{"compound": "Ga2InN3", "space_group": "P3m1", "system": "substitutional Hg on the In site, 1 in 4", "method": "r²SCAN", "remark": "doubtful: it includes the strain energy of another functional's geometry", "substitution energy [eV]": 3.58}
{"compound": "ordered Sn0.2Si0.3Ge0.5", "space_group": "I-4m2", "system": "substitutional Sb on the Si site (site 2 of 2), 1 in 9", "method": "MACE-MPA-0 (machine-learned potential)", "substitution energy [eV]": 0.16}
{"compound": "ordered MoS1.5Se0.5", "space_group": "P-1", "system": "substitutional In on the Mo site (next to 4 S and 2 Se), 1 in 8", "method": "PBE+D3(BJ)", "substitution energy [eV]": 5.24}
{"compound": "Li4Ag2PbBi", "space_group": "R3m", "system": "substitutional In on the Li site (next to 4 Ag and 4 Li), 1 in 16", "method": "GGA-PBEsol", "remark": "doubtful", "substitution energy [eV]": 0.92}
{"compound": "ZrTa4C5", "space_group": "C2/m", "system": "substitutional Mo on the Ta site (site 2 of 2), 1 in 12", "method": "SevenNet-l3i5 (machine-learned potential)", "substitution energy [eV]": 1.33}
{"compound": "PbSi5", "space_group": "P3m1", "system": "substitutional Ga on the Pb site, 1 in 4", "method": "LDA", "remark": "doubtful: it includes the strain energy of another functional's geometry", "substitution energy [eV]": -1.17}
{"compound": "ordered Ta0.5Nb0.5P", "space_group": "P-6m2", "system": "substitutional vanadium on the Ta site, 1 in 9", "method": "SevenNet-0 (machine-learned potential)", "substitution energy [eV]": 0.30}
{"compound": "Ti3Ta3Al2C4", "space_group": "P-3m1", "system": "substitutional Nb on the Ta site (6-fold site), 1 in 12", "method": "GGA-PBEsol", "substitution energy [eV]": 0.14}
{"compound": "ordered LiCl0.5Br0.5", "space_group": "P4/mmm", "system": "substitutional Pb on the Li site (next to 2 Br and 4 Cl), 1 in 16", "method": "SevenNet-0 (machine-learned potential)", "remark": "doubtful: it relaxed to a cell whose proportions differ from the given one's by over 8%", "substitution energy [eV]": 2.29}
{"compound": "In2GaSbAs2", "space_group": "P3m1", "system": "substitutional Ge on the Ga site (next to 3 As and 1 Sb), 1 in 6", "method": "r²SCAN", "remark": "doubtful", "substitution energy [eV]": 1.21}
{"compound": "AgAlO2", "space_group": "P63/mmc", "system": "Cl substituting for O, 1 in 16", "method": "SevenNet-l3i5 (machine-learned potential)", "substitution energy [eV]": 2.96}
{"compound": "CZTS (Cu2ZnSnS4)", "space_group": "I-4", "system": "substitutional Ga on the Sn site, 1 in 4", "method": "GGA-PBEsol", "remark": "doubtful: it includes the strain energy of another functional's geometry", "substitution energy [eV]": -0.63}
{"compound": "CaNi4PbSi2", "space_group": "P-6m2", "system": "substitutional Pt on the Ni site (7-fold site), 1 in 16", "method": "GGA-PBEsol", "substitution energy [eV]": -0.42}
{"compound": "nantokite (copper(I) chloride)", "system": "substitutional Br on the Cl site, 1 in 16", "method": "GGA-PBE", "remark": "doubtful: it includes the strain energy of another functional's geometry", "substitution energy [eV]": 0.21}
{"compound": "Na3SbSeS3", "space_group": "R3m", "system": "substitutional Mo on the Sb site, 1 in 4", "method": "MACE-MPA-0 (machine-learned potential)", "substitution energy [eV]": -0.70}
{"compound": "HfCoNiSi2", "space_group": "C2/m", "system": "substitutional Al on the Si site (next to 3 Co, 1 Ni and 1 Si), 1 in 12", "method": "r²SCAN", "substitution energy [eV]": 1.02}
{"compound": "AgAl", "space_group": "Pm", "system": "Si substituting for Al (site 2 of 4), 1 in 16", "method": "GGA-PBEsol", "substitution energy [eV]": 0.48}
{"compound": "WSiC2", "space_group": "P3m1", "system": "substitutional N on the C site (next to 4 Si), 1 in 16", "method": "LAK", "remark": "doubtful: it includes the strain energy of another functional's geometry", "substitution energy [eV]": -1.21}
{"compound": "Ca2InN", "space_group": "P21/m", "system": "substitutional S on the N site, 1 in 8", "method": "GGA-PBE", "substitution energy [eV]": -2.20}
{"compound": "BaInBO3F2", "space_group": "P-62c", "system": "substitutional Be on the B site, 1 in 6", "method": "SevenNet-0 (machine-learned potential)", "substitution energy [eV]": 2.43}
{"compound": "AlGaCl6", "system": "Pb substituting for Ga in a sheet, 1 in 4", "method": "GGA-PBE", "remark": "doubtful: it includes the strain energy of another functional's geometry", "substitution energy [eV]": 1.68}
{"compound": "Co3NiSi8", "space_group": "Pm-3m", "system": "substitutional Zn on the Si site, 1 in 16", "method": "r²SCAN", "substitution energy [eV]": 1.14}
{"compound": "FeB-type YNi", "system": "substitutional La on the Y site, 1 in 16", "method": "SevenNet-0 (machine-learned potential)", "substitution energy [eV]": 0.27}
{"compound": "ordered Ge1.5Si1.5N4", "space_group": "P-6", "system": "substitutional Sb on the Si site, 1 in 6", "method": "PBE+D3(BJ)", "remark": "doubtful: it includes the strain energy of another functional's geometry", "substitution energy [eV]": 5.97}
{"compound": "ordered Sc0.75Al0.25N", "space_group": "Cmmm", "system": "substitutional C on the N site (next to 1 Al and 5 Sc), 1 in 16", "method": "PET-MAD-S 1.6 (machine-learned potential)", "substitution energy [eV]": 3.95}
{"compound": "cotunnite-type calcium hydride", "space_group": "Pnma", "system": "substitutional Ba on the Ca site, 1 in 8", "method": "GGA-PBEsol", "substitution energy [eV]": 0.76}
{"compound": "ferroelectric orthorhombic hafnium oxide", "system": "substitutional Nb on the Hf site, 1 in 8", "method": "PET-OMat-S (machine-learned potential)", "substitution energy [eV]": 3.78}
{"compound": "MoAl5", "space_group": "C2/c", "system": "substitutional Ge on the Al site (next to 10 Al and 2 Mo), 1 in 30", "method": "r²SCAN", "substitution energy [eV]": 0.91}
{"compound": "rock-salt TiC", "space_group": "Fm-3m", "system": "Ta substituting for Ti, 1 in 16", "method": "PET-OMat-S (machine-learned potential)", "substitution energy [eV]": -0.17}
{"compound": "YScInN3", "space_group": "Cm", "system": "substitutional C on the N site (site 2 of 6), 1 in 12", "method": "PET-OMat-S (machine-learned potential)", "substitution energy [eV]": 3.35}
{"compound": "ordered In0.5Al0.5Sb", "space_group": "R3m", "system": "substitutional Cd on the In site, 1 in 7", "method": "GGA-PBEsol", "remark": "doubtful", "substitution energy [eV]": 0.43}
{"compound": "Ba2HfZrO6", "space_group": "P4/mmm", "system": "substitutional N on the O site (next to 2 Hf), 1 in 18", "method": "SevenNet-l3i5 (machine-learned potential)", "substitution energy [eV]": 5.34}